Computed values

## sodium mercury gallium sulfide (NaHg<sub>2</sub>GaS<sub>4</sub>) (space group #121), +2.25% biaxial strain in the (001) plane
SOGGA results
volume per atom: 24 Å^3/atom